First-principles data

Formula	System	Functional	Remark	Result
amorphous In-Ga-Zn oxide (In:Ga:Zn = 4:1:1)	O atom (bonded to 3 In and 1 Ga; 3.85 Å from the defect) at interstitial H (charge -1; as a hydroxyl; nearest metals Zn at 2.3 Å, Ga at 2.5 Å, In at 2.5 Å, Zn at 2.7 Å and Ga at 2.8 Å)	LAK on r²SCAN geometries	such values missed their lab check; a learned potential made the glass; it may ionize in a larger cell; metals trap two of the electrons, and in HSE06 such forms are almost never as stable as charge +1	C_Q (e²qQ/h) of ¹⁷O 1.81 MHz
a-InGaZnO<sub>4</sub>	O atom (bonded to 1 In and 2 Ga; 2.61 Å from the defect) at an O vacancy holding two H (charge +2; as one H on metal and a hydroxyl; the missing O was bonded to 2 In, 1 Ga and 1 Zn; nearest metals In at 2.0 Å, Zn at 2.1 Å, Ga at 2.3 Å, In at 2.8 Å and Zn at 3.2 Å)	HSE06 on r²SCAN geometries	such values missed their lab check; a learned potential made the glass	C_Q (e²qQ/h) of ¹⁷O 6.60 MHz
amorphous In-Ga-Zn oxide (In:Ga:Zn = 1:1:4)	O atom (bonded to 4 Zn at 1.91 to 2.18 Å), defect-free, quenched sample 4	r²SCAN	such values missed their lab check; a learned potential made the glass; the sign means little, as η is near 1	C_Q (e²qQ/h) of ¹⁷O -1.07 MHz; η (EFG) 0.92
amorphous In-Ga-Zn oxide (In:Ga:Zn = 2:2:1)	O atom (bonded to 1 In, 1 Ga and 1 Zn; 3.85 Å from the defect) at interstitial H (charge +1; as a hydroxyl; nearest metals In at 2.3 Å, In at 2.6 Å, In at 2.7 Å, In at 2.7 Å and Ga at 3.0 Å)	r²SCAN	such values missed their lab check; a learned potential made the glass; includes a lasting rearrangement of the glass; the sign means little, as η is near 1	C_Q (e²qQ/h) of ¹⁷O 2.75 MHz; η (EFG) 0.90
a-InZnO (In:Zn = 1:1)	O atom (neighbours Zn at 1.94 Å (which has 4 O), Zn at 1.97 Å (4 O), In at 2.13 Å (6 O); 2.43 Å from the defect) at an O vacancy (charge +2; the missing O was bonded to 4 In; nearest metals In at 2.1 Å, In at 2.3 Å, In at 2.3 Å, In at 2.6 Å and Zn at 3.0 Å)	LAK on r²SCAN geometries	such values missed their lab check; a learned potential made the glass	C_Q (e²qQ/h) of ¹⁷O 3.51 MHz; η (EFG) 0.72
a-Ga<sub>2</sub>O<sub>3</sub>	O atom (bonded to 3 Ga; 3.56 Å from the defect) at an O vacancy holding two H (charge +2; as one H on metal and a hydroxyl; the missing O was bonded to 3 Ga; nearest metals Ga at 1.8 Å, Ga at 1.9 Å, Ga at 2.2 Å, Ga at 2.8 Å and Ga at 2.9 Å)	HSE06 on r²SCAN geometries	such values missed their lab check; a learned potential made the glass	C_Q (e²qQ/h) of ¹⁷O 6.21 MHz
In-Ga-Zn oxide (amorphous, 3:2:1 metal atomic ratio)	O atom (bonded to 2 In and 1 Ga at 1.82 to 2.22 Å), defect-free, quenched sample 2	r²SCAN	such values missed their lab check; a learned potential made the glass	C_Q (e²qQ/h) of ¹⁷O 4.59 MHz; η (EFG) 0.10
amorphous In-Ga-Zn oxide (In:Ga:Zn = 2:1:2)	O atom (bonded to 3 In; 3.23 Å from the defect) at an O vacancy holding one H (charge +1; as H on metal; the missing O was bonded to 2 In, 1 Ga and 1 Zn; nearest metals Zn at 1.9 Å, In at 2.2 Å, Ga at 2.4 Å, In at 2.6 Å and Zn at 3.1 Å)	LAK on r²SCAN geometries	such values missed their lab check; a learned potential made the glass	C_Q (e²qQ/h) of ¹⁷O 4.57 MHz
In-Ga-Zn oxide (amorphous, 10:1:1 metal atomic ratio)	O atom (neighbours In at 2.05 Å (which has 5 O), In at 2.17 Å (5 O), In at 2.18 Å (6 O), In at 2.26 Å (6 O); 3.9 Å from the defect) at interstitial H (charge -1; as H on metal; nearest metals In at 1.8 Å, In at 1.9 Å, Ga at 3.1 Å, Ga at 3.3 Å and In at 3.3 Å)	HSE06 on r²SCAN geometries	such values missed their lab check; a learned potential made the glass; usually not the lowest form at this charge; includes a lasting rearrangement of the glass; the sign means little, as η is near 1	C_Q (e²qQ/h) of ¹⁷O -2.02 MHz; η (EFG) 0.71
In-Ga-Zn oxide (amorphous, 1:3:6 metal atomic ratio)	O atom (neighbours Zn at 1.86 Å (which has 3 O), Zn at 2.00 Å (4 O), Zn at 2.03 Å (4 O), In at 2.17 Å (5 O); 2.91 Å from the defect) at an O vacancy holding one H (charge +1; as H on metal; the missing O was bonded to 1 In and 2 Zn; nearest metals Zn at 1.9 Å, In at 2.1 Å, Zn at 2.4 Å, Zn at 3.0 Å and Zn at 3.0 Å)	r²SCAN	such values missed their lab check; a learned potential made the glass	C_Q (e²qQ/h) of ¹⁷O -1.89 MHz; η (EFG) 0.69
In-Ga-Zn oxide (amorphous, 5:1:6 metal atomic ratio)	O atom (bonded to 3 In and 1 Ga; to 2 In and 1 Ga without the defect; 3.21 Å from the defect) at an O vacancy (charge 0; the missing O was bonded to 1 In, 1 Ga and 1 Zn; nearest metals Zn at 1.5 Å, Ga at 1.7 Å, In at 2.7 Å, Zn at 3.2 Å and Zn at 3.4 Å)	HSE06 on r²SCAN geometries	such values missed their lab check; a learned potential made the glass; it may ionize in a larger cell	C_Q (e²qQ/h) of ¹⁷O -3.73 MHz
amorphous In-Ga-Zn oxide (In:Ga:Zn = 1:1:2)	O atom (bonded to 1 In and 2 Zn; 3.68 Å from the defect) at an O vacancy (charge 0; the missing O was bonded to 1 Ga and 2 Zn; nearest metals Ga at 1.5 Å, Zn at 1.6 Å, Zn at 2.0 Å, Zn at 3.5 Å and Zn at 3.6 Å)	r²SCAN	such values missed their lab check; a learned potential made the glass	C_Q (e²qQ/h) of ¹⁷O 2.55 MHz; η (EFG) 0.62
a-GaZnO (Ga:Zn = 2:1)	O atom (bonded to 2 Ga and 2 Zn; 3.89 Å from the defect) at an O vacancy (charge +2; the missing O was bonded to 2 Ga and 2 Zn; nearest metals Ga at 1.8 Å, Zn at 2.3 Å, Zn at 2.6 Å, Ga at 2.6 Å and Zn at 3.0 Å)	HSE06 on r²SCAN geometries	such values missed their lab check; a learned potential made the glass; includes a lasting rearrangement of the glass; the sign means little, as η is near 1	C_Q (e²qQ/h) of ¹⁷O -2.54 MHz
a-InGaO (In:Ga = 1:1)	O atom (bonded to 1 In and 2 Ga; 2.67 Å from the defect) at an O vacancy holding one H (charge -1; as H on metal; the missing O was bonded to 1 In and 2 Ga; nearest metals Ga at 1.9 Å, Ga at 2.1 Å, In at 2.2 Å, In at 3.5 Å and Ga at 3.7 Å)	HSE06 on r²SCAN geometries	such values missed their lab check; a learned potential made the glass; metals trap two of the electrons, and in HSE06 such forms are almost never as stable as charge +1	C_Q (e²qQ/h) of ¹⁷O 4.68 MHz
In-Ga-Zn oxide (amorphous, 1:3:2 metal atomic ratio)	O atom (bonded to 1 Ga and 2 Zn; 3.36 Å from the defect) at interstitial H (charge -1; as a hydroxyl; nearest metals Zn at 2.4 Å, Zn at 2.5 Å, Ga at 2.5 Å, Zn at 2.8 Å and In at 3.1 Å)	HSE06 on r²SCAN geometries	such values missed their lab check; a learned potential made the glass; metals trap two of the electrons, and in HSE06 such forms are almost never as stable as charge +1; includes a lasting rearrangement of the glass	C_Q (e²qQ/h) of ¹⁷O 3.49 MHz
a-InGaO (In:Ga = 1:2)	O atom (bonded to 2 In and 2 Ga; 3.29 Å from the defect) at an O vacancy holding two H (charge +2; as one H on metal and a hydroxyl; the missing O was bonded to 1 In and 2 Ga; nearest metals Ga at 1.8 Å, In at 2.1 Å, Ga at 2.2 Å, In at 3.3 Å and Ga at 3.6 Å)	LAK on r²SCAN geometries	such values missed their lab check; a learned potential made the glass; the structure isn't a minimum in HSE06	C_Q (e²qQ/h) of ¹⁷O -1.57 MHz